{"compound": "Hf2NiPt", "space_group": "#38", "method": "DFT (r2SCAN)", "volume [Å^3/atom]": 17.4}
{"compound": "CaEuNH", "space_group": "#166", "method": "BEEF-vdW", "volume [Å^3/atom]": 17.2}